First-principles data

- LaPt₃Cu₂ (P6/mmm, hexagonal), in the LaNi₃Cu₂ lattice: DFT-HSE06 density of states within about 0.2 eV of the Fermi level 0.365 states/eV per atom
- Mn2FeAl (P4/mmm), on the lattice of Mn2FeGa: PBEsol+SOC density of states within about 0.2 eV of the Fermi level 0.813 states/eV per atom, largest spin moment on one atom 1.885 μB, largest orbital moment on one atom, in size 0.038 μB